DFT results

DFT-r2SCAN predicts that La2AgGa3 (P3m1, #156) has a bulk resistivity times mean free path along the axis where the product is largest of 116 ×10⁻¹⁶ Ω m².